According to GGA-PBEsol, Li2TeF6 in P312 has an effective mass of electrons of 1.54 m_0.
At the rev-vdW-DF2 level, NiMnSeS3 in Cm, #8 shows a cell volume per atom of 16.9 Å^3/atom.
At the SOGGA level, a Hf-for-Ta substitution in half-Heusler SnCoTa (substitution level 1/8) (remark: doubtful: it includes the strain energy of another functional's geometry) shows a substitution energy E_sub of -0.22 eV.
At the PBEsol+DMFT level, Sn4Fe in P4/mcc, #124 shows a highest long-lived on-site d-electron moment in the paramagnetic (PM) phase of 0.463 Bohr magnetons, a largest equal-time local magnetic moment of any d shell of 1.767 Bohr magnetons and a mass enhancement m*/m of 1.467.
At the PET-MAD-S 1.6 (machine-learned potential) level, Hg4PoTe3 in Pm-3m shows a shear sound speed (polycrystalline) of 1.353 km/s and a Debye temperature from elastic wave velocities of 147.5 K.
At the N12 level, an Ir-for-Mg substitution in güggenite (Cu2MgO3) (substitution level 1/8) shows a maximum local spin moment of 0.001 Bohr magnetons.
According to GGA-PBEsol, the (0 1 0) facet of Co2Ge3 in C2/c, #15 (slab thickness = 7.4 Å) has an E_vac − EF of 4.51 eV.
According to HSE06, Mg4Se3O in Pm-3m has a theoretical electronic band gap of 2.49 eV.
At the GGA-PBEsol level, a neutral Pt vacancy (site 2 of 5) in WRhPt14 in P4/mmm (32-atom cell) shows an electronic DOS in a window of about ±0.4 eV centered on the Fermi energy of 1.204 states/eV per atom.
According to GGA-PBEsol, Ca4Ag3AuPb8 in I-42m has an electronic DOS in a window of about ±0.4 eV centered on the Fermi energy of 0.466 states/eV per atom, a maximum phonon frequency at Γ (simulation cell) of 176.2 cm^-1 and an alloy formation enthalpy from the P4/nmm parent compounds CaAgPb2 and CaAuPb2 of -1.146 meV/atom.
At the GGA-PBEsol level, a neutral Pt vacancy (next to 2 Mo and 10 Pt) in Pt5Mo in P-62m, #189 (Pt-rich limit, 36-atom supercell) shows a defect formation energy of 1.17 eV.
According to mBEEF, neutral Zr on the Nb site in NbTiZr4N6 in P3m1, #156 (48-atom host supercell) has an electronic DOS in a window of about ±0.4 eV centered on the Fermi energy of 0.351 states/eV per atom.
According to r2SCAN+SOC, a Ge-for-Sb substitution in ordered GaAs0.6Sb0.4 in Cm, #8 (substitution level 1/6) (remark: doubtful: it includes the strain energy of another functional's geometry) has a substitution energy E_sub of 0.52 eV.
At the r²SCAN level, the neutral Li self-interstitial in rock-salt lithium fluoride (32-atom host supercell) shows a total spin moment ms of the cell of 1 Bohr magnetons and a maximum local spin moment of 0.038 Bohr magnetons.
At the LDA level, In3Pd3Mg in R-3m, #166 shows an electronic DOS in a window of about ±0.4 eV centered on the Fermi energy of 0.409 states/eV per atom.
According to r2SCAN-L, Co substituting for Ni in NiAl7 in Fm-3m (1 in 4) (remark: doubtful) has an electronic DOS in a window of about ±0.4 eV centered on the Fermi energy of 0.438 states/eV per atom.